HSE06 run on tetragonal Sc2RuSn [P4/mmm, No. 123], (110) surface, 4.5 Å thick layer finished: computed electronic band gap = 0.00 eV